HSE06 (partly with r2SCAN force constants) + T-matrix and Boltzmann transport run on zinc-blende GaAs (space group F-43m), interstitial Zn, charge +1, 1 unpaired electron, no free-carrier scattering (remark: the same calculation in r2SCAN missed its lab check on dopants that give free carriers; the defect's scattering is probably a little low; leaves out scattering by the defect's spin or reorientation; from a small supercell, whose images affect the defect strongly) finished: lattice contribution to the thermal conductivity at 300 K with 1 × 10¹⁷ defects per cm³ = 46.1 W/m·K, κph (T = 300 K, n_def = 1 × 10¹⁸ cm⁻³) = 45.6 W/m·K, κL at 300 K with 1 × 10¹⁹ defects/cm³ = 41.7 W/m·K, κph (T = 300 K, N_def = 1 × 10²⁰ cm⁻³) = 27.3 W/m·K, κL at 300 K with 1 × 10²¹ defects/cm³ = 11.7 W/m·K
DFT-HSE06 run on hafnium(IV) silicate (space group I41/amd), F on the O site neighboring a Si antisite on the Hf site, charge 0, spin 1/2, about C1 symmetry, nucleus: Si with 3 O at 1.70 to 1.75 Å, part of the defect and with the most spin (remark: the isotropic part lacks core polarization) finished: ²⁹Si A-tensor principal component of least magnitude = -2312 MHz, middle principal silicon-29 HFC value by magnitude = -2314 MHz, ²⁹Si HF tensor principal value Aii (largest in magnitude) = -2476 MHz
DFT-r2SCAN run on zinc-blende SiGe (space group F-43m), Au on Si's site, an ordered alloy, charge -1 (remark: such values missed their lab check; the ground state's spin is unsure; one k-point can split like atoms by about 0.3 eV; the frozen core may make Si's shifts 10 to 20% too large) finished: Si 2p ΔBE (initial state, defective minus perfect crystal, 2-atom average at 3.8 Å from the defect center) = -0.23 eV, silicon 2p initial-state chemical shift in binding energy, referenced to the perfect lattice and averaged over the 4 atoms in the lower-valued of 2 distinct sets lying 3.9 Å from the centre of the defect = -0.34 eV, silicon 2p initial-state chemical shift in binding energy, referenced to the perfect lattice and averaged over the 2 atoms in the higher-valued of 2 distinct sets lying 3.9 Å from the centre of the defect = -0.21 eV, defect-induced change in the 2p binding energy of one silicon atom 4.0 Å from the center of the defect (initial-state model, relative to the perfect crystal) = -0.42 eV, Si 2p ΔBE (initial state, defective minus perfect crystal, 3-atom average at 4.1 Å from the defect center) = -0.40 eV
DFT-r2SCAN run on amorphous In-Ga oxide (In:Ga = 2:1), O atom (bonded to 3 Ga; 2.63 Å from the defect) at interstitial H (charge -1; as H on metal; nearest metals Ga at 1.5 Å, In at 2.5 Å, Ga at 2.6 Å, Ga at 3.1 Å and In at 3.4 Å) (remark: such values missed their lab check; a learned potential made the glass; usually not the lowest form at this charge; includes a lasting rearrangement of the glass) finished: nuclear quadrupole coupling constant C_Q of ¹⁷O = 5.52 MHz, asymmetry parameter η of the electric field gradient tensor = 0.67
RPBE//r2SCAN+rVV10 run on initially clean Si(111)-(2×2) adatom–rest-atom surface after adsorption of 1.3 Cl atoms per nm², removal of one surface atom as SiCl2(g), 1.53 nm² surface cell (remark: not checked against measurements; an upper bound) finished: removal energy of the most easily removed site found, with surface species providing any ligands = 3.42 eV
r2SCAN+rVV10 on rev-vdW-DF2 geometries run on Ag(111) (clean surface), ordered monolayer of the alcohol C8H18O (R-OH → RO* + ½ H2, R = octyl), 2-molecule cell, 5.56 molecules/nm² (remark: this kind of calculation missed its lab check; such changes were mostly too negative) finished: work function change upon coating = -0.65 eV
DFT-r2SCAN run on a-GaZnO (Ga:Zn = 1:2), Ga atom (bonded to 4 O; 3.48 Å from the defect) at interstitial H (charge +1; as a hydroxyl; nearest metals Ga at 2.5 Å, Zn at 2.6 Å, Zn at 2.7 Å, Ga at 2.8 Å and Zn at 3.0 Å) (remark: not checked against measurements; a learned potential made the glass; includes a lasting rearrangement of the glass; without the cell's charged background, about 0.2 eV higher per unit of positive charge; with the core hole its sign may differ) finished: initial-state Ga 1s binding energy relative to the average for gallium in the defect-free film = -0.17 eV, initial-state Ga 1s core-level binding energy shift relative to the same atom in the defect-free structure = 0.06 eV
RPBE//rev-vdW-DF2 run on reaction Zr(C2H5)Cp2Cl* → Zr(C2H4)Cp2Cl* + H* on Al-terminated D023-ZrAl3(110) finished: barrier height from the adsorbed reactant to the transition state = 1.18 eV
r2SCAN + T-matrix and Boltzmann transport run on IGZO (space group R3m), O vacancy, ordered cell, site: O (nearest neighbors 3 Ga, 1 Zn), charge state: +2, defect conc.: 1e20 cm^-3, carrier scattering excluded (remark: this method missed its lab check on dopants that give free carriers; the defect's scattering is probably a little low; the change in the bonds probably reaches beyond the atoms calculated; the real, disordered material conducts heat much less well; a lower structure may have been missed; this charge state may not be the stable one) finished: phonon thermal conductivity parallel to the c-axis at T = 300 K = 15.3 W/m·K
ωB97M-V/SMD//B3LYP-D4 run on transition state 3 of the Hf(OH)3-OHf(OH)3 + HF2⁻ reaction in water (Hf–O scission pathway, cluster model of HfO2), 4 further explicit waters, etchant at 1 mol/L, a path on which the metal first binds the new group; at this point: Hf-O breaks finished: Wiberg index of the scissile Hf–O bond to the leaving group = 0.11, net atomic charge of the hafnium centre from intrinsic atomic orbitals = 1.79 e, leaving-oxygen IAO charge = -0.85 e
LDA on r2SCAN+rVV10 geometries run on shorted metal-ferroelectric-metal structure of Pca2_1 ZrO2(001) with Ti-terminated TiN(111) as top and bottom electrodes, 8 cation planes thick, rock-salt TiN strained to fit the film, abrupt single-domain model, polarization counted from cubic fluorite, with 1/2 O added and 1/2 H added for each outermost cation at its top interface, polarized toward the top interface (remark: not checked against measurements; a band edge is near the Fermi level in r2SCAN+rVV10, so carriers may spill into the film in the reference capacitor; electrons in the film probably pin an interface's barrier in the reference capacitor) finished: electron barrier shift ΔΦe at the upper interface (nonstoichiometric minus stoichiometric) = 0.32 eV
HSE06-D3(BJ)//r2SCAN+rVV10 run on a-SiO2 (4.1 OH/nm²), reaction O-H* + O-Ta(OEt)4* → (O)2Ta(OEt)3* + EtOH (later ligand exchange; following O-H* + Ta(OEt)5 → O-Ta(OEt)4* + EtOH; the grafted Ta is bonded to one O and one OH of the surface), 1.45 nm² supercell (remark: one patch of a glass that a learned potential made) finished: computed initial band gap Eg of the thin slab with its surface states = 5.97 eV, vacuum-referenced highest occupied level of the unreacted slab = -7.31 eV, energy of the slab's lowest unoccupied state relative to the vacuum level before reaction = -1.35 eV, computed energy gap of the thin slab including surface states at the reaction's saddle point = 6.25 eV, computed energy gap of the reacted thin slab including surface states once any gaseous product has left = 6.36 eV, highest occupied orbital energy E_HOMO of the reacted slab (vacuum level at zero, any gaseous product desorbed) = -7.63 eV
PBEsol ΔSCF on r2SCAN+rVV10 geometries run on Mo(110), with half a layer of O in threefold hollows (2×1), C atom (in C4H10O3P; bonded to 2 H, C and P) of reacted BuPO3H2 (split into C4H10O3P (on Mo) and H (on O)), coverage 0.55 per nm² (remark: its lab check passed, but had no case like this; other products may be lower) finished: C 1s core-level binding energy relative to EF (calibrated against one experimental peak) = 285.31 eV
LAK on r2SCAN geometries run on amorphous InGaZnO_x (In/Ga/Zn molar ratio 3/1/2), In atom (bonded to 4 O; to 5 O without the defect; 2.46 Å from the defect) at an O vacancy with one H 3.3 Å away (charge -1; as H on metal; the missing O was bonded to 3 In and 1 Zn; the metals nearest to the vacant site are In at 1.7 Å, In at 2.1 Å, In at 2.5 Å, In at 2.7 Å and Zn at 3.7 Å) (remark: such values missed their lab check, which had only other elements; a learned potential made the glass; it may ionize in a larger cell; metals trap two of the electrons, and in HSE06 such forms are almost never as stable as charge +1) finished: indium-115 quadrupolar coupling C_Q = -290 MHz
DFT (LDA) run on polar orthorhombic (Pca21) Hf0.5Zr0.5O2 with Sc on 3.12% of the cation sites and P on 3.12% of the cation sites, zero stress, single Hf15Zr15ScPO64 SQS, lowest-energy unconstrained switching path found, 32 f.u. reversed (remark: not checked against measurements) finished: ferroelectric switching barrier = 38.4 meV per formula unit
HSE06 on r2SCAN+rVV10 geometries run on CuYP2Se6 (monolayer, CuInP2S6-type), up-polarized, optimized from a polar initial structure (remark: not checked against measurements; another form is lower than the polar one) finished: absolute Γ-point VBM position (referenced to the vacuum above) = -6.301 eV, energy of the conduction band bottom at K with the top-side vacuum level set to zero = -3.861 eV
DFT-r2SCAN run on interstitial hydrogen in amorphous indium magnesium oxide (In:Mg = 5:1), N = 145 atoms, sample 2 (remark: a learned potential made the glass; not checked against measurements; the RPA puts such levels lower in energy) finished: (+1/-1) transition level below the conduction band minimum (most stable site for each charge state, hydride only for charge -1) = -1.32 eV
binary-encounter-Bethe (BEB) theory on G0W0 levels//ωB97X-D3(BJ) run on gaseous SiH2(OtBu), name: (tert-butoxo)dihydridosilicon (remark: this method missed its lab check) finished: peak electron-impact total ionization cross section (TICS) = 17.3 Å²
ωB97M-V/SMD//B3LYP-D4 run on cleavage of the Ga–O bond of [Ga(OH)3-OSi(OH)3]⁻ (a cluster model for gallium silicate) by OH⁻ in water, 3 more waters included explicitly, 1 mol dm⁻³ etchant, proceeds by hydrolysis (remark: this method missed its lab check; continuum solvation is poor at so high a charge; includes the metal's uptake of water; the metal may hold too few waters; forms with a further bridge, which can be much lower, were left out) finished: activation free energy ΔG‡ for breaking the Ga-O bond at 25 °C (referenced to infinitely separated reactants) = 24.6 kJ/mol
LC-ωPBE-D3(BJ)/SMD//B3LYP-D4 run on formation of SiF(ONH2)(SiH3)2 and H2 from SiHF(SiH3)2 and NH2OH in aqueous solution, 1 M in pure H2O, no dissociation, no explicit solvent waters (remark: checked against only a few measurements) finished: Gibbs free energy of reaction at 25 °C = -59.7 kJ/mol
RPBE run on ruthenium monosilicide (space group Pm-3m), fully relaxed (123)[-1-11] shear deformation finished: Cauchy shear stress at 1.4% shear strain = 1.58 GPa, Cauchy shear stress at 3.5% shear strain = 4.09 GPa, Cauchy shear stress at 7% shear strain = 8.60 GPa, Cauchy shear stress at 10.5% shear strain = 12.7 GPa, Cauchy shear stress at 14% shear strain = 15.2 GPa
DFT-HSE06 run on an O vacancy with added N near the interface of amorphous Al2O3 on amorphous InGaZn4O7, 1.0 Å into the amorphous InGaZn4O7 from interface 1 (remark: one site in one model; this method missed its lab check) finished: one third of the trace of the 14N hyperfine tensor A, atom with the most spin, charge state +4 = 42.5 MHz
TASK on r2SCAN geometries run on 4H-SiC (P63mc) doped with lead to 3.0×10²¹ cm⁻³ (6.25% of the silicon sites), neutral dopants periodically arranged on hexagonal sites (4 C neighbors, symmetry 3m), undoped lattice constants from r2SCAN, SOC omitted (remark: not checked against measurements; another form is close in energy, and other methods may prefer it; the conduction band edge is ill-defined) finished: doping-induced energy shift of the bottom level of the split CB edge manifold = -0.132 eV, spectral weight of the lowest level of the split conduction band edge = 23 %, energy shift on doping of the second-lowest component of the split conduction band minimum = 0.116 eV, fraction of conduction-band-edge spectral weight in the second lowest of the split levels = 37 %, doping-induced shift of the third-lowest sublevel of the split conduction band edge = 0.469 eV, spectral weight of the third-lowest component of the split conduction band edge = 22 %
rev-vdW-DF2 run on dissociation of adsorbed CH3CH2I into adsorbed CH3CHI and H on PF3-precovered Ir(111) (2.9 PF3 per nm²), surface cell area 1.03 nm² (remark: this method missed its lab check on clean surfaces' barriers; any barrier to entering the layer is left out; further bonds break past the saddle) finished: transition-state energy relative to the gas-phase reactant = -0.25 eV